C14H14Cl2N4Zn (space group P2_1), Br_Cl center, lattice site 2a (0.39 0.02 0.13), host decomposition products as atomic reservoirs; r²SCAN+rVV10 with HSE06 band edges; formation energy with Fermi level at valence band top (charge 0): 0.17 eV